| Compound | Symmetry | Theory | Strongest infrared line wavenumber [cm^-1] | Integrated IR intensity (strongest peak) [km/mol] | Total IR intensity [km/mol] | max. polar LO freq. [cm^-1] |
|---|---|---|---|---|---|---|
| tetragonal BeCu2SiSe4 | I-42m | r2SCAN | 359 | 1599 | 2401 | 522 |
| monoclinic BaPdP2O8 | C2/m | r2SCAN | 877 | 4006 | 11371 | 1161 |
| tetragonal AlAg2SbTe4 | I-4 | r²SCAN+rVV10 and r²SCAN | 292 | 500 | 1527 | 300 |
| Y3BiO7 | P-1 | r2SCAN | 300 | 1413 | 8995 | 665 |
| LiAlSiO4·H2O | Pna21 | r2SCAN | 931 | 751 | 6444 | 3691 |
| cubic Cr2Ca3Si3O12 | Ia-3d | r²SCAN+U and HSE06 | 820 | 5303 | 16385 | 991 |
| monoclinic AgLaTe2 | P21/c | r²SCAN+rVV10 and r²SCAN | 122 | 182 | 755 | 161 |
| tetragonal BeZnGe2N4 | I-4 | r2SCAN | 615 | 3027 | 7472 | 863 |
| rhombohedral In2MgSe4 | R-3m | r²SCAN+rVV10 and r²SCAN | 239 | 629 | 1534 | 291 |
| monoclinic Y15LaO24 | C2 | r2SCAN | 356 | 3654 | 33841 | 616 |
| monoclinic InKGe2O6 | C2/c | r2SCAN | 717 | 1052 | 5880 | 903 |
| La4Te3S4 | C2/m | r²SCAN+rVV10 and r²SCAN | 234 | 1682 | 4517 | 301 |
| Cs2Cu3HfF12 | R-3m | r²SCAN and HSE06 | 540 | 1026 | 3873 | 595 |
| monoclinic CaSiO3 | P21/m | r2SCAN | 894 | 451 | 3362 | 1119 |
| rhombohedral AlFeF6 | R-3 | r²SCAN+U and HSE06 | 583 | 1270 | 3287 | 750 |
| CaTiTeO6 | P312 | r2SCAN | 316 | 2339 | 8281 | 747 |
| rhombohedral NiNaAsO4 | R-3 | r²SCAN+U and HSE06 | 746 | 1160 | 3062 | 960 |
| rhombohedral GdCr3B4O12 | - | r²SCAN+U and HSE06 | 1214 | 8740 | 20500 | 1449 |
| triclinic SrSe2O5 | P-1 | r2SCAN | 781 | 637 | 3855 | 908 |
| monoclinic LuSeO3F | P21/m | r2SCAN | 660 | 899 | 3121 | 907 |
| BaMn2F6 | P-31m | r²SCAN+U and HSE06 | 309 | 1080 | 2077 | 451 |
| rhombohedral TiMgLa2O6 | R-3 | r2SCAN | 344 | 4541 | 11301 | 697 |
| dugganite-type V2Zn3Pb3TeO14 | - | r2SCAN | 537 | 3132 | 15950 | 900 |
| AgBi2O3F | P21/m | r²SCAN+rVV10 and r²SCAN | 139 | 1785 | 4972 | 586 |
| tetragonal Ti2Cu2La2Ba2O11 | P4/mmm | r²SCAN and HSE06 | 22 | 4728 | 23983 | 760 |
| triclinic MnC4H4O4·4H2O | P-1 | r²SCAN+U+rVV10 and HSE06 | 3427 | 4172 | 20216 | 3523 |
| WMoSeS3 | P-6m2 | r²SCAN+rVV10 and r²SCAN | 295 | 49.3 | 82.6 | 468 |
| Ca(H2PO2)2 | C2/c | r²SCAN+rVV10 and r²SCAN | 1181 | 1308 | 4372 | 2424 |
| Ag2CuFeO4 | P2/m | r²SCAN+U and HSE06 | 387 | 1590 | 4278 | 594 |
| orthorhombic HgGdCsSe3 | Cmcm | r²SCAN+rVV10 and PBEsol | 123 | 365 | 961 | 200 |
| trigonal Pb2K2Ge2O7 | P-3 | r2SCAN | 721 | 3729 | 7484 | 902 |
| NdAl3(BO3)4 | R32 | r2SCAN | 1230 | 4055 | 18122 | 1472 |